formula & space group & system & functional & remark & result \\
\hline
cubic TiRu & Pm-3m & molybdenum diffusion by exchange with a vacancy, on Ru's site, paired with a vacancy of Ru & r²SCAN & - & q_Bader(Mo) at the transition state -0.92 e; local magnetic moment on Mo in the transition state 0.0 μ_B; relaxation volume ΔV_rel at the transition state 3.9 Å³; minimum Mo-Ti distance at the transition state 2.65 Å; minimum Mo-Ru distance at the transition state 3.04 Å \\
polar orthorhombic (Pca21) ZrO2 with Ti on 3.12% of the cation sites & - & stress-free, one quasi-random Zr31TiO64 cell, single domain, axis 1 the long one and 3 along the polarization as counted from fluorite & GGA-PBEsol & not checked against measurements & C44 80 GPa; C55 80 GPa; C66 118 GPa \\
H2O adsorbed on the clean GaSb(110) surface & - & coverage 0.63 per nm², intact & r2SCAN+rVV10 & - & adsorbate charge state from Bader charge analysis (net charge, electron gain negative) -0.01 e; E_vac(after adsorption) − E_vac(before adsorption) -0.09 eV \\
gaseous GaBr3(C2H4)⁺ & - & doublet, cation of: tribromo(ethylene)gallium & ωB97X-D3(BJ) & - & highest bromine atomic spin population (Hirshfeld) 0.50; Hirshfeld spin population on the ethylene ligand 0.00 \\
symmetric [1-100] tilt GB on the (22-41) plane in hcp Ti & - & - & r²SCAN & not checked against measurements; r2SCAN puts another bulk phase lower; may depend on the cell's size & ideal fracture energy referenced to plain, relaxed crystal surfaces 3.44 J/m^2 \\
the reaction Ti(C2H5)CpCl2* + H* → TiCpCl2* + C2H6* on Al-terminated γ-TiAl(110) & - & - & optB88-vdW//rev-vdW-DF2 & the same calculation in rev-vdW-DF2 missed its lab check; the barrier may be far too high, as the path may not begin at the reactant's lowest pose & ΔE‡ from the separately adsorbed reactants 1.33 eV \\
MoO2Cl2/Si(100)-(2×1)-H (one H bonded to each dimer atom) & - & coverage 0.85 per nm², intact & r2SCAN+rVV10 & at best metastable, as a reacted form is lower in r2SCAN+rVV10 & adsorbate charge state from Bader charge analysis (net charge, electron gain negative) -0.07 e; E_vac(after adsorption) − E_vac(before adsorption) 0.07 eV \\
Ca and Ta co-doped wurtzite AlN (33.3% and 16.7% of cation sites, respectively) & - & stress-free, one quasi-random Al24Ca16Ta8N48 cell & HSE & the same calculation in r2SCAN+rVV10 missed its lab check; functionals disagree widely & electromechanical coupling factor kt² 20.5 % \\
zinc oxide & - & silicon at the zinc position, charge +2, no free-carrier scattering, 1e20 defects/cm³ & r2SCAN + T-matrix and Boltzmann transport & this method missed its lab check on dopants that give free carriers; the defect's scattering is probably a little low; the longest shear waves are probably too slow & mean phonon-defect scattering rate τ⁻¹ at a frequency of 0.5 THz 0.025 ns⁻¹; mean phonon-defect scattering rate τ⁻¹ at a frequency of 1 THz 0.39 ns⁻¹ \\
gas-phase dissociation MoCl(OMe)⁻ → MoCl + OCH3⁻ & - & - & ωB97M-V//ωB97X-D3(BJ) & not checked against measurements & fragmentation energy at 0 K 3.45 eV \\
Fe_W in free-standing monolayer 2H-WSe2 & - & - & rev-vdW-DF2 & a lower bound, as the guest's own compounds aren't counted; not checked against measurements & formation energy of the neutral defect under W-rich conditions, with μ_Fe referenced to bcc Fe 2.18 eV; formation energy of the neutral defect under Se-rich conditions, with μ_Fe referenced to bcc Fe 0.70 eV \\
MoOF4 on Mo(111) & - & - & detailed balance with unit sticking on RPBE//rev-vdW-DF2 & the same calculation in rev-vdW-DF2 missed its lab check on binding energies; some starts fell apart, so it may be short-lived & log10(k_des/s⁻¹) at 200 °C -15.6; log10(k_des/s⁻¹) at 300 °C -9.8; log10(k_des/s⁻¹) at 400 °C -5.8 \\
a stack of WSe2, MoSe2 and WSe2 (bottom to top) in AbA CaC AbA stacking & - & sites lettered from the bottom, anions in capitals, strained to a common lattice & r2SCAN+rVV10 & not checked against measurements & interlayer gap d between layers 1 and 2 from the bottom, measured between facing atomic planes 3.271 Å; interlayer gap d between layers 2 and 3 from the bottom, measured between facing atomic planes 3.271 Å \\
Mo3Al & Pm-3n & interstitial Mo & RPBE + transition-state theory with r2SCAN vibrations & the same calculation in r2SCAN missed its lab check on diffusion in compounds & log10(D_defect / cm² s⁻¹) at 300 °C -5.8 \\
non-crystalline HfO2 with 6.7 surface OH groups per square nanometer & - & reaction HfCl4 → HfCl3* + Cl* at a full inhibitor layer of methanesulfonic acid (bound by MeSO3H + OH* → CH3SO3* + H2O; 4.2 per nm²), less one molecule per cell,, 1.19 nm² cell & ωB97M-V//r2SCAN+rVV10 & not checked against measurements; one patch of a glass that a learned potential made; other bonds change too; the reference layer relaxed to a lower form & reaction energy to the adsorbed products, relative to the separated reactants -0.80 eV \\
α-cristobalite SiO2(101) with 4.9 Si-CH3 per nm² & - & etch step (*O)3Si(CH3) + H2O(g) → (*O)2Si(CH3)(OH) + *OH (H2O breaking the Si-O back bond), 1.63 nm² cell & RPBE//r2SCAN+rVV10 & r2SCAN+rVV10 missed its lab check on barriers; a lower path may exist & intrinsic activation barrier (referenced to the adsorbed reactants) 1.85 eV; E_TS (relative to separated reactants) 1.96 eV; reverse barrier height 0.19 eV; overall energy barrier (largest rise from any state to a later one) 1.96 eV \\